Simulation summary

LiAg3Pt2O6 in C2/m
functional: HSE06
ΔH$_{f}$: -0.63 eV/atom

PtAgBi$_{2}$ in No. 164
functional: r2SCAN+rVV10
ΔH$_{f}$: -0.14 eV/atom

Sc$_{3}$InS$_{6}$ in No. 15
functional: r2SCAN
ΔH$_{f}$: -1.80 eV/atom

HoIrSi in No. 62
functional: r2SCAN
ΔH$_{f}$: -1.18 eV/atom

Bi16SiO19(SO3)7 in P1
functional: HSE06
ΔH$_{f}$: -1.26 eV/atom

MgBe$_{2}$Se$_{3}$ in No. 9
functional: HSE06
ΔH$_{f}$: -1.05 eV/atom

La$_{27}$Ir$_{17}$Ga in No. 1
functional: r2SCAN
ΔH$_{f}$: -0.72 eV/atom

GaCrO$_{3}$ in No. 15
functional: r2SCAN+U
ΔH$_{f}$: -2.27 eV/atom

Ga$_{5}$As$_{3}$Se$_{3}$ in No. 25
functional: r2SCAN
ΔH$_{f}$: -0.56 eV/atom

Ag$_{16}$Cu$_{8}$AuP$_{7}$Se$_{32}$ in No. 1
functional: r2SCAN
ΔH$_{f}$: -0.14 eV/atom

MgVO$_{3}$ in No. 2
functional: r2SCAN
ΔH$_{f}$: -2.79 eV/atom

cubic cadmium(II) telluride, without spin polarization
functional: r2SCAN+rVV10
ΔH$_{f}$: -0.52 eV/atom
measured: CdTe (F-43m): formation enthalpy = -92.5 kJ/mol (single crystal, 298 K)

ZrNiAu in I4mm
functional: r2SCAN
ΔH$_{f}$: -0.52 eV/atom

Hf$_{14}$ZrVO$_{32}$ in No. 1
functional: r2SCAN
ΔH$_{f}$: -3.71 eV/atom

TiNbTc2 in Fm-3m
functional: r2SCAN+rVV10
ΔH$_{f}$: -0.52 eV/atom

Lu$_{8}$Y$_{7}$MoO$_{24}$ in No. 164
functional: r2SCAN0
ΔH$_{f}$: -3.69 eV/atom

Cu$_{2}$ZnSnTe$_{3}$S in No. 8
functional: r2SCAN+rVV10
ΔH$_{f}$: -0.31 eV/atom

CrNi$_{14}$Ge in No. 123
functional: r2SCAN
ΔH$_{f}$: -0.03 eV/atom

LiTaTeO$_{6}$ in No. 146
functional: PBEsol
ΔH$_{f}$: -1.96 eV/atom

Ni2SiO4 in Pnma
functional: HSE06
ΔH$_{f}$: -2.12 eV/atom
measured: formation enthalpy = -1396.5 kJ/mol (olivine, 298 K)

Bi$_{4}$O$_{3}$(BO$_{3}$)$_{2}$ in No. 14
functional: r2SCAN+rVV10
ΔH$_{f}$: -1.82 eV/atom

Ti$_{2}$ReB$_{2}$ in No. 127
functional: r2SCAN
ΔH$_{f}$: -0.90 eV/atom

Mn$_{2}$ScO$_{4}$ in No. 74
functional: r2SCAN
ΔH$_{f}$: -2.66 eV/atom

CaAg2Zn9 in I41/amd
functional: r2SCAN
ΔH$_{f}$: -0.16 eV/atom

Ba$_{2}$Mg$_{3}$In$_{5}$ in No. 115
functional: r2SCAN
ΔH$_{f}$: -0.46 eV/atom

Ni$_{4}$Pt$_{4}$Ga in No. 139
functional: r2SCAN
ΔH$_{f}$: -0.26 eV/atom

α-Sn2P2O7 in P21/c
functional: HSE06
ΔH$_{f}$: -1.97 eV/atom

TmVO4 in I41/amd
functional: r2SCAN
ΔH$_{f}$: -3.33 eV/atom

Ga$_{8}$Nb$_{7}$SbO$_{32}$ in No. 8
functional: r2SCANh
ΔH$_{f}$: -2.47 eV/atom

Y$_{2}$MgIr$_{2}$ in No. 71
functional: r2SCAN
ΔH$_{f}$: -0.80 eV/atom

TaAu$_{8}$ in No. 71, without spin polarization
functional: r2SCAN
ΔH$_{f}$: 0.02 eV/atom

LaAs$_{2}$P$_{3}$ in No. 11
functional: r2SCAN+rVV10
ΔH$_{f}$: -0.66 eV/atom